Compound	Space group	Case	Theory	Result	observed
Mo1 Pt1 S4	P-3m1	-	PBE+D3(BJ)	average volume per atom 18 A^3/atom	-
Ba1 O6 Sr1 Zr2	Amm2	+2.4% uniaxial strain parallel to [001]	DFT-r2SCAN	hole effective mass (harmonic mean over directions) 1.414 m_0; strain-induced change in total energy 5.264 meV atom⁻¹; uniaxial stress (tension positive) 4.758 GPa	-
Pb2 Si1	Imm2	-0.75% uniaxial strain parallel to [100]	DFT-r2SCAN	distance from Pb to its farthest first-shell neighbor 2.998 angstrom; mean transverse normal strain 0.266 %	-
ordered Ge0.5Si0.5C	P3m1	-	DFT-PBEsol	average volume per atom 11 A^3/atom	-
Nb1 Re1 S1 Se3	P3m1	-	DFT-r2SCAN	electronic DOS in a window of about ±0.2 eV centered on the Fermi energy 0.520 states/eV per atom; largest local spin magnetic moment μ_spin 0.600 Bohr magnetons	-
Re1 Ta1 V1	Imma	-	PET-OMAD-S (machine-learned potential)	minimum optical phonon frequency ω_min at the Γ point (imaginary modes negative) 115.5 cm^-1	-
wurtzite ZnSe	P63mc	-	GW (G0W0@PBE)	calculated smallest direct gap 2.423 eV	band gap = 2.8 eV (wurtzite, 300 K, direct)
Pd1 Pt1 S2 Se2	-	isolated sheet	optB88-vdW	minimum optical phonon frequency ω_min at the Γ point (imaginary modes negative) 88.08 cm^-1	-